We ran ωB97M-V/SMD//B3LYP-D4 on the second transition state in the aqueous cleavage of the Si-O bond of Si(CH3)2(OH)-OSiH3 (a cluster model of a low-k organosilicate) by HO2⁻ (keeping its O-O bond) (3 further explicit waters, etchant at 1 mol/L, associative path; at this point: Si-O breaks) and found that its Si(central)–O(leaving) Wiberg index is 0.20, its partial charge on the central Si from IAO population analysis is 1.66 e and its leaving-oxygen IAO charge is -1.02 e.